Calculated properties

When ScInPbCl6 (space group P312) (fixed ScInPbBr6 cell) is calculated with LDA (remark: without LO-TO splitting), the highest zone-center phonon is 262 cm-1.
When CoPdGe4 (space group R-3m) is calculated with PET-OMat-S (machine-learned potential) (remark: doubtful: it relaxed to a cell whose proportions differ from the given one's by over 8%), the elastic constant C44 is 36.94 GPa, the Poisson's ratio (Hill average) is 0.360, the longitudinal speed of sound in a polycrystal is 4.410 km/s, the transverse speed of sound in a polycrystal is 2.061 km/s and the elastic Debye temperature is 269.7 K.
When YGaBAs3 (space group C2221) is calculated with r²SCAN, the electron effective mass is 0.18 m_e.
We ran SOGGA on TaNb2C2 (space group Immm) (fixed ZrNb2C2 cell) and found that its computed band gap is 0.00 eV.
When In4PAsBi2 (space group P-42m) is calculated with LDA (remark: doubtful: it includes the strain energy of another functional's geometry), the formation energy is -0.02 eV/atom.
We ran GGA-PBEsol on Cs2TeSOF4 (space group Cm) (remark: without LO-TO splitting) and found that its highest zone-center phonon is 787 cm-1.
We ran PET-OMAD-S (machine-learned potential) on AuSbO4 (space group C2/c) and found that its bulk modulus is 44 GPa.
We ran LDA on Sr4SnSe5 (space group R-3m) and found that its lowest optical phonon at the zone centre (negative if imaginary) is 46.38 cm⁻¹.